First-principles data

Within DFT (r2SCAN), Y3Pd2 [R-3] is found to have an ε_2 at 3 eV excluding the intraband (Drude) term of 6.9 and an ε_2 at 5 eV excluding the intraband (Drude) term of 6.2.
LaSc3Zn2 [P4/mmm] was studied in DFT (r2SCAN), where its formation energy from the elements equals -0.2 eV/atom.
CsGeClF2 [P21/m] was studied in r2SCAN+rVV10, where its EFG V_zz (Cs) equals 4.21 ×10²¹ V/m², its asymmetry parameter η of the Cs EFG tensor equals 0.06, its unsigned quadrupole coupling constant (QCC) of Cs equals 0.349 MHz, its frequency of the uppermost Cs NQR line equals 0.075 MHz, its EFG V_zz (Ge) equals -17.2 ×10²¹ V/m² and its asymmetry parameter η of the Ge EFG tensor equals 0.25.
Ni3CuC [Pm-3m] was studied in DFT (r2SCAN), where its Ni 3d PDOS at E_F (states/eV/Ni atom) equals 0.63, its Cu 3d PDOS at E_F (states/eV/Cu atom) equals 0.095 and its C 2p PDOS at E_F (states/eV/C atom) equals 0.45.
Rb2Ba3Cu2Sb2S10 [C2/m] was studied in r2SCAN+rVV10, where its shear modulus of elasticity equals 17.1 GPa, its E-modulus equals 44.2 GPa, its Poisson ratio equals 0.29, its density equals 4.36 g cm⁻³, its bulk modulus under hydrostatic loading equals 34.7 GPa and its Ranganathan–Ostoja-Starzewski anisotropy index equals 0.19.
AgPdMoO5 [C2/c] was studied in DFT (r2SCAN), where its N(E_F) equals 0.27 per eV per atom.
Within r2SCAN+rVV10, Rb3AsS4 [I-43m] is found to have an effective mass of electrons of 0.90 m0.
Cu6Au5Sb [Immm] was studied in DFT (r2SCAN), where its unscreened plasma energy of the conduction electrons equals 6.05 eV, its unscreened plasma energy (minimum over polarisation directions) equals 5.73 eV, its LSPR quality factor −ε′/ε″ (λ = 633 nm) equals 1.1, its solar absorptance of an opaque sample equals 25 %, its visible light transmittance of a 10 nm film equals 32 % and its width of the hyperbolic frequency range equals 0.00 eV.
Sc3TaO7 [Cmcm] was studied in DFT (r2SCAN), where its shear modulus of elasticity equals 99.5 GPa, its E-modulus equals 254 GPa, its Poisson ratio equals 0.27, its density equals 5.64 g cm⁻³, its bulk modulus under hydrostatic loading equals 187 GPa and its Ranganathan–Ostoja-Starzewski anisotropy index equals 0.24.
Within r2SCAN+U+rVV10, VF4 [C2/c] is found to have a magnetic moment per atom of 0.2 μB per atom.
MgPd7 [Fm-3m] was studied in DFT (r2SCAN), where its single-crystal elastic constant C11 equals 200 GPa, its single-crystal elastic constant C12 equals 147 GPa and its single-crystal elastic constant C44 equals 74.0 GPa.
Within DFT (r2SCAN), CaScMg2 [P4/mmm] is found to have an average volume of calcium atoms by Bader partitioning of 17.8 Å3, an average volume of scandium atoms by Bader partitioning of 20.7 Å3 and an average volume of magnesium atoms by Bader partitioning of 34.8 Å3.
Within DFT (r2SCAN), LaAgAl3 [I-4m2] is found to have a shear modulus of elasticity of 47.8 GPa, an E-modulus of 119 GPa, a Poisson ratio of 0.25, a density of 5.15 g cm⁻³, a bulk modulus under hydrostatic loading of 78.5 GPa and a Ranganathan–Ostoja-Starzewski anisotropy index of 0.20.
Zr2NiPtCu2In2 [P-4m2] was studied in DFT (r2SCAN), where its resistivity × MFP, worst axis equals 22.5 ×10⁻¹⁶ Ω m².
HfTiRh4Zn2 [P4/mmm] was studied in DFT (r2SCAN), where its unscreened plasma energy of the conduction electrons equals 2.59 eV, its first (lowest) plasmon energy equals 14.78 eV, its LSPR quality factor −ε′/ε″ (λ = 633 nm) equals 0.10, its solar absorptance of an opaque sample equals 44 %, its visible light transmittance of a 10 nm film equals 35 % and its width of the hyperbolic frequency range equals 0.00 eV.
CsRb2YI6 [R3] was studied in r2SCAN+rVV10, where its average volume of cesium atoms by Bader partitioning equals 40.3 Å3, its average volume of rubidium atoms by Bader partitioning equals 30.7 Å3, its average volume of yttrium atoms by Bader partitioning equals 16.0 Å3 and its average volume of iodine atoms by Bader partitioning equals 58.3 Å3.
BaC2S2O6F6 [C2/c] was studied in r2SCAN+rVV10, where its m_h* (DOS) equals 14 m0, its effective density of states in the valence band at 300 K equals 1.3e+21 cm^-3 and its splitting of the top two valence bands equals 0.04 eV.
Within r2SCAN+U, spinel CdCr2O4 [Fd-3m] is found to have a hydrostatic pressure coefficient of the energy gap of 8.4 meV/GPa, a theoretical band-gap deformation potential dE_g/d ln V of -1.56 eV, a theoretical volume deformation potential of the minimum direct band gap of -1.35 eV, a volume dependence of the magnetic moment, ∂ln m/∂ln V of 0.20 and a bulk modulus under hydrostatic loading of 186 GPa.
Within DFT (r2SCAN), Mg3Ga4Al7 [C2/m] is found to have an ε_2 at 3 eV excluding the intraband (Drude) term of 16 and an ε_2 at 5 eV excluding the intraband (Drude) term of 2.7.
Within r2SCAN+U, LaAgMgFeO6 [Pc] is found to have a magnetic moment per atom of 0.0 μB per atom.
Ni2MnF6 [P-31m] was studied in r2SCAN+U, where its unsigned quadrupole coupling constant (QCC) of Mn equals 0.657 MHz, its frequency of the uppermost Mn NQR line equals 0.197 MHz, its EFG V_zz (F) equals -8.30 ×10²¹ V/m² and its asymmetry parameter η of the F EFG tensor equals 0.36.
Pt2AuGa [P4/mmm] was studied in DFT (r2SCAN), where its bulk elastic modulus equals 207 GPa.
K2Hg2SbAs [P3m1] was studied in r2SCAN+rVV10, where its atomic volume equals 31 Å³ per atom.
Within r2SCAN+rVV10, MgCd2Se3 [Imm2] is found to have a single-crystal elastic constant C44 of 22.7 GPa, a single-crystal elastic constant C55 of 22.7 GPa and a single-crystal elastic constant C66 of 8.5 GPa.